DFT results

Formula	Symmetry	System	Functional	E_m(V_Ca) along the lowest-barrier path (MLIP) [eV]
Ca5Sn2	Cccm	ion: Ca, by: vacancy, directions: 1	a learned potential (on structures that it relaxed and DFT didn't)	0.51